Computed values

* InGaWO6 (P-31c), -0.5% uniaxial strain along [0001]: HSE06 volume per atom 11.4 Å3/atom
* NbMn2Te6 (C2/m), +1.6% biaxial strain in the (010) plane: PBEsol+DMFT largest long-lived d-shell local moment in the paramagnetic state 2.912 Bohr magnetons, maximum equal-time d-shell moment 3.206 Bohr magnetons